Ga2STe2 (space group C2/m), +1.2% shear strain between [001] and [010] by r2SCAN+D3(BJ) -> average nearest-neighbor distance ⟨dNN⟩ 2.388 Å, shortest bond length from Te to its first coordination sphere 2.662 Å, longest Te–neighbour distance in the first coordination sphere 2.694 Å
A15 V3Ge (space group Pm-3n), +5.4% shear strain between [110] and [001] by r²SCAN -> average nearest-neighbor distance ⟨dNN⟩ 2.433 Å, shortest bond length from V to its first coordination sphere 2.362 Å, longest V–neighbour distance in the first coordination sphere 3.031 Å
Ti3VO8 (space group C222), -2.25% biaxial strain in the (100) plane, other dimensions held by r²SCAN -> average nearest-neighbor distance ⟨dNN⟩ 1.898 Å, longest O–neighbour distance in the first coordination sphere 1.969 Å
ZrTiN2 (space group C2/m), -4.5% uniaxial strain along [100], other dimensions held by r²SCAN -> average nearest-neighbor distance ⟨dNN⟩ 2.141 Å, shortest bond length from Ti to its first coordination sphere 2.111 Å, longest Ti–neighbour distance in the first coordination sphere 2.257 Å